Calculated properties

Crystal & System & Method & Remark & Interatomic distance between Ta and the closest of the germanium atoms neighboring it or its unrelaxed position [Å] & d(Ta–Ge) for the 2nd–4th closest Ge neighboring Ta or its starting site [Å] & Length of the 5th to 6th shortest Ta···Ge contacts among Ge atoms neighboring Ta or its site before relaxation [Å] & Length of the 7th to 8th shortest Ta···Ge contacts among Ge atoms neighboring Ta or its site before relaxation [Å] & Distance r(Ta–Ge) to the 9th nearest Ge (counting atoms neighbouring Ta or its site before relaxation) [Å] & Distance r(Ta–Ge) to the 10th nearest Ge (counting atoms neighbouring Ta or its site before relaxation) [Å] \\
\hline
germanium & substitutional tantalum (Ta_{Ge}), +1 charge state, Ta relaxes to an interstitial-like position next to the vacated site & DFT-PBEsol & from a small supercell, whose images affect the defect strongly & 2.55 & 2.63 & 2.63 & 2.98 & 3.00 & 4.45 \\